DFT (r2SCAN) run on a-InGaZnO4, In atom (neighbours O at 2.09, 2.11, 2.14, 2.17 and 2.21 Å; nearest metal Zn at 3.12 Å; 5.17 Å from the defect) at an O vacancy (charge +1; the missing O was bonded to 1 In, 1 Ga and 1 Zn; nearest metals In at 1.9 Å, Zn at 2.1 Å, Ga at 2.3 Å, In at 3.0 Å and In at 3.4 Å) (remark: a learned potential made the glass; it may ionize in a larger cell; this form is never the stable one in HSE06) finished: s-channel spin population in the atom's projector augmented-wave sphere = 0.004 electrons, p spin population ρp inside the atom's PAW sphere = 0.001 electrons, d-orbital spin population in the atom's PAW sphere = 0.001 electrons